Simulation summary

gaseous Si2Br6⁺, doublet, cation of: hexabromodisilane
functional: ωB97X-D3(BJ)
bond distance d(Si–Br): 2.143 Å
Si–Si interatomic distance: 2.597 Å